Mg₆SnSe₈ (Fm3̄m) by r2SCAN+rVV10 → density 4.57 g/cm³, energy above competing phases 2 meV/atom, cohesive energy 3.66 eV/atom
NiPt₂Zn (P4/mmm) by r²SCAN → density 15.66 g/cm³, energy above competing phases 18 meV/atom, cohesive energy 4.74 eV/atom, states at Fermi level 0.54 per eV per atom
sodium bismuth sulfide (C2/m) by r2SCAN+rVV10 → density 5.29 g/cm³, energy above competing phases 9 meV/atom, cohesive energy 3.33 eV/atom
Pb₂HfO₆ (Pbcn) by r²SCAN → density 9.63 g/cm³, energy above competing phases 17 meV/atom, cohesive energy 5.12 eV/atom
BeSnAsP (Cc) by r²SCAN → density 4.61 g/cm³, energy above competing phases 5 meV/atom, cohesive energy 3.60 eV/atom
Mn8Ga2Al7Sn (Cmcm) by r²SCAN → density 5.43 g/cm³, energy above competing phases 39 meV/atom, cohesive energy 3.57 eV/atom, states at Fermi level 0.43 per eV per atom
K₂Sn₃O₇ (P1̄) by r2SCAN+rVV10 → density 4.75 g/cm³, energy above competing phases 55 meV/atom, cohesive energy 4.59 eV/atom
Yb₄ZrN₄ (P2/m) by r²SCAN → density 10.18 g/cm³, energy above competing phases 62 meV/atom, cohesive energy 5.21 eV/atom, states at Fermi level 1.64 per eV per atom
Fe2TiO5 (Cmcm) by r2SCAN+U → density 4.34 g/cm³, energy above competing phases 28 meV/atom; vs experiment: density 4.4 g/cm³ (pseudobrookite)
Ca₁₃Pb₂Ti₁₅Tc₂O₄₈ (P1) by r²SCAN → density 4.80 g/cm³, energy above competing phases 47 meV/atom, cohesive energy 6.31 eV/atom
La₂Bi₄O₉ (P1) by r²SCAN → density 7.58 g/cm³, energy above competing phases 42 meV/atom, cohesive energy 4.94 eV/atom
Lu₇GeNb₇WO₃₂ (P1) by r2SCANh → density 7.69 g/cm³, energy above competing phases 30 meV/atom